DFT results

We ran r²SCAN on a Ga atom (neighbours O at 1.82, 1.85, 1.88 and 1.96 Å; nearest metal In at 2.94 Å; 2.52 Å from the defect) at interstitial H (charge +1; as a hydroxyl; nearest metals Zn at 2.4 Å, Ga at 2.5 Å, Ga at 2.6 Å, In at 2.8 Å and In at 3.0 Å) in InGaZnO4 (amorphous, low density, 4.75 g/cm³) (remark: not checked against measurements; a learned potential made the glass; includes a lasting rearrangement of the glass; without the cell's charged background, about 0.2 eV higher per unit of positive charge; with the core hole its sign may differ) and found that its initial-state Ga 1s core-level binding energy shift relative to the Ga average in the defect-free film is 0.97 eV and its initial-state ΔBE(Ga 1s) vs. the same atom without the defect is 0.73 eV.